DFT results

formula & space group & case & functional & remark & result \\
\hline
LaMnCoP$_{2}$ & I$\bar{4}$m2 & lattice fixed to that of SrMnCoP$_{2}$ & PBEsol+DMFT & - & maximum dynamically screened moment of a d shell in the paramagnetic state 0.401 μ_B; highest instantaneous on-site magnetic moment of the d electrons 1.940 μ_B; mass enhancement m*/m 1.280 \\
TaCrSiC$_{3}$ & P3m1 & - & PBEsol+DMFT & - & maximum dynamically screened moment of a d shell in the paramagnetic state 1.693 μ_B; highest instantaneous on-site magnetic moment of the d electrons 2.401 μ_B \\
RhPt2Zn & P4/mmm & - & PBEsol+DMFT & - & maximum dynamically screened moment of a d shell in the paramagnetic state 0.099 μ_B; highest instantaneous on-site magnetic moment of the d electrons 1.194 μ_B; mass enhancement m*/m 1.083 \\
RuCuGa$_{2}$ & Fm$\bar{3}$m & - & PBEsol+DMFT & - & maximum dynamically screened moment of a d shell in the paramagnetic state 0.133 μ_B; highest instantaneous on-site magnetic moment of the d electrons 1.433 μ_B; mass enhancement m*/m 1.127 \\
Cr$_{2}$MoCo & Fm$\bar{3}$m & - & PBEsol+DMFT & - & maximum dynamically screened moment of a d shell in the paramagnetic state 0.805 μ_B; highest instantaneous on-site magnetic moment of the d electrons 2.159 μ_B; mass enhancement m*/m 2.096 \\
MnO (manganese(II) oxide) & Cmc2$_{1}$ & - & PBEsol+DMFT & - & maximum dynamically screened moment of a d shell in the paramagnetic state 4.819 μ_B; highest instantaneous on-site magnetic moment of the d electrons 4.837 μ_B \\
ZrPtPdMg & F$\bar{4}$3m & - & PBEsol+DMFT & - & maximum dynamically screened moment of a d shell in the paramagnetic state 0.014 μ_B; highest instantaneous on-site magnetic moment of the d electrons 0.698 μ_B; mass enhancement m*/m 1.005 \\
Fe$_{2}$Mn$_{5}$CoAl$_{4}$ & I4mm & - & PBEsol+DMFT & - & maximum dynamically screened moment of a d shell in the paramagnetic state 2.756 μ_B; highest instantaneous on-site magnetic moment of the d electrons 3.146 μ_B \\
infinite-layer CaCuO$_{2}$ & - & - & PBEsol+DMFT & - & maximum dynamically screened moment of a d shell in the paramagnetic state 0.242 μ_B; highest instantaneous on-site magnetic moment of the d electrons 0.793 μ_B; mass enhancement m*/m 2.096 \\
MoN & P63/mmc & - & PBEsol+DMFT & - & maximum dynamically screened moment of a d shell in the paramagnetic state 0.062 μ_B; highest instantaneous on-site magnetic moment of the d electrons 1.668 μ_B; mass enhancement m*/m 1.112 \\
CdRhNiSn & F-43m & - & PBEsol+DMFT & - & maximum dynamically screened moment of a d shell in the paramagnetic state 0.098 μ_B; highest instantaneous on-site magnetic moment of the d electrons 1.069 μ_B; mass enhancement m*/m 1.247 \\
V3Se2 & I4/mmm & - & PBEsol+DMFT & - & maximum dynamically screened moment of a d shell in the paramagnetic state 0.262 μ_B; highest instantaneous on-site magnetic moment of the d electrons 1.923 μ_B; mass enhancement m*/m 1.320 \\
YFeSi2 & C2/m & - & PBEsol+DMFT & - & maximum dynamically screened moment of a d shell in the paramagnetic state 0.338 μ_B; highest instantaneous on-site magnetic moment of the d electrons 1.693 μ_B; mass enhancement m*/m 1.309 \\
VMoN & P4/nmm & - & PBEsol+DMFT & - & maximum dynamically screened moment of a d shell in the paramagnetic state 0.183 μ_B; highest instantaneous on-site magnetic moment of the d electrons 1.759 μ_B; mass enhancement m*/m 1.255 \\
TaNb$_{2}$CN$_{2}$ & Cm & - & PBEsol+DMFT & - & maximum dynamically screened moment of a d shell in the paramagnetic state 0.088 μ_B; highest instantaneous on-site magnetic moment of the d electrons 1.606 μ_B; mass enhancement m*/m 1.062 \\
ZrRhBi & F-43m & +2% biaxial strain in the (001) plane & PBEsol+DMFT & - & maximum dynamically screened moment of a d shell in the paramagnetic state 0.000 μ_B; highest instantaneous on-site magnetic moment of the d electrons 1.164 μ_B \\
Ti$_{4}$ZnInO$_{2}$ & P$\bar{6}$m2 & -2.4% biaxial strain parallel to (10$\bar{1}$0) & PBEsol+DMFT & - & maximum dynamically screened moment of a d shell in the paramagnetic state 0.196 μ_B; highest instantaneous on-site magnetic moment of the d electrons 1.637 μ_B; mass enhancement m*/m 1.275 \\
BaCrNiAs2 & I-4m2 & - & PBEsol+DMFT & - & maximum dynamically screened moment of a d shell in the paramagnetic state 2.230 μ_B; highest instantaneous on-site magnetic moment of the d electrons 2.946 μ_B \\
Co$_{2}$AlGe & P4/mmm & lattice fixed to that of Co$_{2}$AlSi & PBEsol+DMFT & - & maximum dynamically screened moment of a d shell in the paramagnetic state 0.289 μ_B; highest instantaneous on-site magnetic moment of the d electrons 1.317 μ_B; mass enhancement m*/m 1.560 \\
D022 Mn$_{3}$Ge & - & - & PBEsol+DMFT & not the ground state & maximum dynamically screened moment of a d shell in the paramagnetic state 2.303 μ_B; highest instantaneous on-site magnetic moment of the d electrons 2.837 μ_B \\
HfTiGe & I4/mmm & - & PBEsol+DMFT & - & maximum dynamically screened moment of a d shell in the paramagnetic state 0.318 μ_B; highest instantaneous on-site magnetic moment of the d electrons 1.662 μ_B; mass enhancement m*/m 1.257 \\
HfTiZnIn & P4mm & - & PBEsol+DMFT & - & maximum dynamically screened moment of a d shell in the paramagnetic state 0.516 μ_B; highest instantaneous on-site magnetic moment of the d electrons 1.755 μ_B; mass enhancement m*/m 1.322 \\
TiSnTe & P4/nmm & lattice fixed to that of ZrSnTe & PBEsol+DMFT & - & maximum dynamically screened moment of a d shell in the paramagnetic state 0.218 μ_B; highest instantaneous on-site magnetic moment of the d electrons 1.667 μ_B; mass enhancement m*/m 1.265 \\
CV$_{2}$ & P$\bar{3}$m1 & - & PBEsol+DMFT & - & maximum dynamically screened moment of a d shell in the paramagnetic state 0.111 μ_B; highest instantaneous on-site magnetic moment of the d electrons 1.770 μ_B; mass enhancement m*/m 1.213 \\
MoMn$_{2}$Pt & P4/mmm & - & PBEsol+DMFT & - & maximum dynamically screened moment of a d shell in the paramagnetic state 1.189 μ_B; highest instantaneous on-site magnetic moment of the d electrons 2.339 μ_B; mass enhancement m*/m 2.483 \\
BaNiIn & P$\bar{6}$m2 & - & PBEsol+DMFT & - & maximum dynamically screened moment of a d shell in the paramagnetic state 0.091 μ_B; highest instantaneous on-site magnetic moment of the d electrons 0.951 μ_B; mass enhancement m*/m 1.215 \\
W$_{2}$TiC$_{3}$ & I4/mmm & - & PBEsol+DMFT & - & maximum dynamically screened moment of a d shell in the paramagnetic state 0.039 μ_B; highest instantaneous on-site magnetic moment of the d electrons 1.529 μ_B; mass enhancement m*/m 1.028 \\
CaRhN & P4/mmm & - & PBEsol+DMFT & - & maximum dynamically screened moment of a d shell in the paramagnetic state 0.067 μ_B; highest instantaneous on-site magnetic moment of the d electrons 1.228 μ_B; mass enhancement m*/m 1.116 \\
CuSiO$_{3}$ (copper metasilicate) & Pmma & -0.5% biaxial strain parallel to (001) & PBEsol+DMFT & not the ground state & maximum dynamically screened moment of a d shell in the paramagnetic state 0.855 μ_B; highest instantaneous on-site magnetic moment of the d electrons 0.936 μ_B \\
FeO (iron(II) oxide) & Cmc2$_{1}$ & lattice fixed to that of MnO & PBEsol+DMFT & - & maximum dynamically screened moment of a d shell in the paramagnetic state 3.817 μ_B; highest instantaneous on-site magnetic moment of the d electrons 3.841 μ_B \\
wolframite-type nickel molybdate & P2/c & -2% biaxial strain parallel to (010) & PBEsol+DMFT & not the ground state & maximum dynamically screened moment of a d shell in the paramagnetic state 1.828 μ_B; highest instantaneous on-site magnetic moment of the d electrons 1.881 μ_B \\
Zr$_{5}$MoN$_{6}$ & P$\bar{6}$m2 & - & PBEsol+DMFT & - & maximum dynamically screened moment of a d shell in the paramagnetic state 0.232 μ_B; highest instantaneous on-site magnetic moment of the d electrons 1.701 μ_B; mass enhancement m*/m 1.075 \\